First-principles data

wurtzite CdS (No. 186), Mg at the Cd position (Mg$_{\mathrm{Cd}}$), 1 out of 18
functional: HSE06@PBE
calculated largest E$_{g}$ near the Fermi energy: 2.256 eV
calculated highest occupied to lowest unoccupied eigenvalue gap: 2.256 eV
experiment: undoped CdS (P63mc): band gap 2.4 eV (295 K)

SiC (No. 119), In at the Si position (In$_{\mathrm{Si}}$), -1.2% (001) epitaxial strain, dopant fraction 1/16
functional: LDA
remark: doubtful: it includes the strain energy of another functional's geometry
substitutional energy: 4.31 eV

Al$_{2}$Ti (No. 225), (1 1 1) slab, 14.2 Å thin film
functional: vdW-DF-cx
remark: doubtful: the cells may differ in a second way, such as a distortion that only some of them made, so their differences needn't come from the stated change
work function Φ: 2.64 eV

FeCo$_{2}$ (No. 164), (0001) slab, 18.5 Å thin film
functional: LDA
net spin moment: 1.94 Bohr magnetons per atom

Li$_{2}$Ga (No. 63), (0 1 0) slab, 14.0 Å thin film
functional: PBEsol
work function Φ: 3.66 eV

In4GaAlSb6 (Pm), Cd substituting for In (site 3 of 4), 1 in 8
functional: r2SCAN
a-axis length: 7.866 Å
unit-cell edge length b: 4.518 Å
c: 11.13 Å
average bond length at the dopant site (4 nearest neighbors): 2.795 Å
relative change in mean atomic volume: -0.428 %

L12 LaPb$_{3}$ (No. 221)
functional: PBE+D3(BJ)
density of states within about 0.4 eV of the Fermi energy: 0.637 states/eV per atom

WC-type NbN, (11-20) slab, 8.9 Å thin film
functional: LDA
work function Φ: 4.35 eV
experiment: NbN (phase not stated): work function 3.92 eV

Sr$_{2}$CaF$_{6}$ (No. 164), (11-20) slab, 7.9 Å thin film
functional: PBE+D4
ionisation energy: 6.55 eV

HfZrC (No. 31), Mo at the Hf position (Mo$_{\mathrm{Hf}}$), 1 out of 8
functional: LDA
substitutional energy: 0.62 eV

MoSeTe (No. 156), ultrathin sheet, 4 ML
functional: optB88-vdW
remark: doubtful: the k-points may have missed a band edge, or a crossing of bands
E$_{vac}$ − E$_{CBM}$: 4.25 eV

YPt$_{2}$Si$_{2}$ (No. 129), (1 0 0) slab, 6.3 Å thin film
functional: rev-vdW-DF2
remark: doubtful: it includes the strain energy of another functional's geometry
specific surface energy: 1.63 J m-2

ordered CdSe$_{0.5}$S$_{0.25}$Te$_{0.25}$ (No. 6)
functional: PET-OMat-S (machine-learned potential)
mean atomic volume: 30.4 Å^3/atom

tetragonal PtS, (1 0 1) slab, 12.1 Å thin film
functional: PBEsol
specific surface energy: 0.91 J m-2

NbSSe (No. 187), neutral Nb vacancy defect (Vac$_{\mathrm{Nb}}$) (next to 6 S), cell size N$_{atoms}$ = 24
functional: vdW-DF-cx
density of states within about 0.4 eV of the Fermi energy: 0.627 states/eV per atom

ordered ZnS$_{0.4}$Se$_{0.4}$Te$_{0.2}$ (No. 119), (1 0 0) slab, 8.1 Å thin film
functional: AM05
specific surface energy: 0.39 J m-2

InGa2AlAs2N2 (Cm)
functional: LAK
remark: doubtful: it includes the strain energy of another functional's geometry
E$_{form}$: -0.33 eV/atom

ordered Ga$_{0.8}$Al$_{0.2}$As (No. 44)
functional: r2SCAN
a-axis length: 4.010 Å
unit-cell edge length b: 20.04 Å
c: 5.668 Å
mass per unit volume: 4.961 g/cc
mean nearest-neighbour distance: 2.453 Å
separation of the closest pair of atoms: 2.451 Å

CeNi2GaAs (I4mm), (100) surface, 6.1 Å film
functional: PBEsol
calculated VBM–CBM gap: 0.00 eV

MoSiC2 (R3m), (11-20) surface, 6.2 Å film
functional: PBE
mean nearest-neighbour distance: 1.883 Å
slab thickness between the outermost nuclei: 4.846 Å
separation of the closest pair of atoms: 1.811 Å

ordered AlAs$_{0.75}$Sb$_{0.25}$ (No. 8), (0 1 0) slab, 10.4 Å thin film
functional: PET-OMAD-S+D3(BJ) (machine-learned potential)
specific surface energy: 0.97 J m-2

HfZrMo2C4 (C2/m), (010) surface, 6.3 Å film
functional: PBEsol
specific surface energy: 3.08 J m-2

TiSnSe4 (P3m1), neutral Sn interstitial, 24-atom cell, from the pure elements
functional: r2SCAN+rVV10
remark: doubtful: it includes the strain energy of another functional's geometry
energy of formation: 0.98 eV

VSnH (No. 187), (11-20) slab, 4.9 Å thin film
functional: PBEsol
density of states within about 0.2 eV of the Fermi energy: 0.690 states/eV per atom

HP3-SiS$_{2}$, neutral Si on the S site (Si$_{\mathrm{S}}$), in the silicon-rich limit, using a cell of 24 atoms
functional: PBEsol+D3
remark: doubtful: it includes the strain energy of another functional's geometry
energy of formation: 2.27 eV

ordered ScTe$_{0.5}$Se$_{0.5}$ (No. 156), I at the Te position (I$_{\mathrm{Te}}$) (site 2 of 3), 1 out of 9
functional: r2SCAN
density of states within about 0.4 eV of the Fermi energy: 0.561 states/eV per atom

Sr2Pb2Bi3Cl3 (Cm)
functional: HSE06
calculated VBM–CBM gap: 0.00 eV

ordered In$_{0.75}$Ga$_{0.25}$Se (No. 8)
functional: PBE+D3(BJ)
a-axis length: 16.62 Å
unit-cell edge length b: 3.965 Å
c: 6.886 Å
mass per unit volume: 5.394 g/cc
mean nearest-neighbour distance: 2.588 Å
conventional-cell β: 97.92 degrees

InGa$_{4}$AlP$_{6}$ (No. 1), neutral In interstitial (In$_{\mathrm{i}}$), 24-atom supercell, referenced to the pure elements
functional: PET-OMat-S (machine-learned potential)
energy of formation: 2.85 eV

CoGa$_{3}$ (No. 136)
functional: PBEsol
density of states within about 0.4 eV of the Fermi energy: 0.348 states/eV per atom

CoCu$_{2}$ (No. 12)
functional: PBEsol
mean atomic volume: 11.0 Å^3/atom

ordered Hf$_{0.25}$Zr$_{0.5}$Ti$_{0.25}$O$_{2}$ (No. 82)
functional: PBEsol
a-axis length: 5.010 Å
c: 10.36 Å